First-principles data

## A-type La2O3, pair made of a silicon-for-lanthanum substitution and interstitial oxygen, charge +2, spin 1/2, about Cs symmetry, nucleus: La with 8 O at 2.31 to 3.20 Å, 2.59 Å from the atom with the most spin, mean of 2 alike
HSE results
remark: the isotropic part lacks core polarization
isotropic ¹³⁹La hyperfine coupling a: -5.49 MHz
axial ¹³⁹La hyperfine coupling b (A∥ = a + 2b): 2.88 MHz

## HfZrO4 (space group Pc), La on Zr's site next to W on Hf's site, polar orthorhombic phase, Hf and Zr in alternate (001) planes, charge -2, spin 3/2, about C1 symmetry, nucleus: La with 8 O at 2.21 to 2.83 Å, part of the defect, 3.65 Å from the atom with the most spin
HSE results
remark: hardly checked against measurements for such a metal; the isotropic part lacks core polarization
isotropic ¹³⁹La hyperfine coupling a: -0.35 MHz
axial ¹³⁹La hyperfine coupling b (A∥ = a + 2b): -0.24 MHz